gaseous i-C3F7CN⁺, doublet, much stretched, cation of: heptafluoroisobutyronitrile by ωB97X-D3(BJ) (remark: DFT may falsely share the charge between the ion's pieces) -> shortest C-F distance 1.266 Å, shortest C-C distance 1.416 Å, shortest C-N distance 1.156 Å
gaseous c-C3F6⁺, doublet, rearranged, cation of: hexafluorocyclopropane by ωB97X-D3(BJ) -> shortest C-F distance 1.268 Å, shortest C-C distance 1.514 Å
gaseous C3F8⁻, doublet, much stretched, anion of: octafluoropropane by ωB97X-D3(BJ) (remark: the ion is at best metastable) -> shortest C-F distance 1.344 Å, shortest C-C distance 1.481 Å